Computed values

crystal & symmetry & case & functional & result & lab value \\
\hline
wurtzite cadmium(II) selenide & P6$_3$mc & (0001) plane strained biaxially by +1.2% & r²SCAN & reciprocal of the direction-averaged inverse hole effective mass 0.255 m₀; E$_{strained}$ − E$_{unstrained}$ 1.860 meV per atom; half-trace of the in-plane stress tensor (compression negative) 0.981 GPa & unstrained CdSe (P63mc): hole mass 0.6 m_e \\
HgZnSe$_2$ & P$\bar{3}$m1 & - & r²SCAN+D3(BJ) & reciprocal of the direction-averaged inverse hole effective mass 0.269 m₀ & - \\